We ran r2SCAN meta-GGA on a P_S center (site 5 of 7) in Cd5Zn3S7Se (space group P3m1, #156) (sublattice concentration 1/21) (remark: doubtful: the moment doesn't fit the electron count, so bands are partly filled on this k-mesh) and found that its calculated largest eigenvalue gap in the neighborhood of the Fermi level is 1.415 eV and its calculated HOMO-LUMO energy gap ΔEHL is 0.000 eV.